First-principles data

formula	space group	case	functional	density of states within about 0.2 eV of the Fermi level [states/eV per atom]
MgNb₂Rh₃ (110)	P4/mmm	6.2 Å film	HISS	0.528
Rh₃Ni (110)	Pmmm	10.8 Å film	LDA	1.747